Computed values

| Compound | Space group | System | Theory | Remark | Result |
|---|---|---|---|---|---|
| triclinic GaInAg2SeTe3 | P1, no. 1 | - | PBEsol | doubtful: the gap is so narrow that the bands may be crossed or inverted | calculated lowest direct bandgap 0.142 eV |
| trigonal Al8HfZr3 | P3m1, no. 156 | - | MACE-MPA-0 (machine-learned potential) | - | bulk modulus 140 GPa |
| cubic CuScMg2 | F-43m, no. 216 | - | r2SCAN | - | cell volume per atom 18.5 Å^3/atom |
| tetragonal NiTiSi | P4/nmm, no. 129 | with the lattice vectors of ZrNiSi | LDA | - | mean density of states in a window of roughly ±0.2 eV centred on E_F 0.608 states/eV per atom |
| trigonal In3SbTe2 | P-3m1, no. 164 | - | HSE06 | - | mean density of states in a window of roughly ±0.2 eV centred on E_F 0.253 states/eV per atom |
| trigonal Ga2Pd2ScY | P-3m1, no. 164 | - | PET-OMAD-S (machine-learned potential) | without LO-TO splitting | ω_max(Γ) 228 cm^-1 |
| tetragonal ZnNi6Mo | P4/mmm, no. 123 | - | AM05 | doubtful: the average over energy may be far from the value at the Fermi level itself, and can even change the other way | mean density of states in a window of roughly ±0.2 eV centred on E_F 0.394 states/eV per atom |
| tetragonal ZnCdMg2O4 | P-42m, no. 111 | - | PBEsol | - | cell volume per atom 12.9 Å^3/atom |
| rhombohedral Hg4Mg3S5Se2 | R3m, no. 160 | - | PBEsol | - | E_f -0.67 eV per atom |
| monoclinic CdMg4O5 | C2/m, no. 12 | - | PET-MAD-S 1.6 (machine-learned potential) | - | bulk modulus 150 GPa |
| HfTaF6 | Fm-3m | - | SCAN+rVV10 | doubtful: a missing or small moment may come from starting with too little spin, or none | E_f -3.00 eV per atom |
| Sn4STe3 | R-3m | +1% uniaxial strain along [11-20] | r2SCAN0+SOC | doubtful: the cells may be in different spin or electronic states, so their differences needn't come from the stated change | calculated lowest direct bandgap 0.471 eV; strain energy 0.355 meV atom⁻¹; σ (uniaxial, tension positive) 0.883 GPa |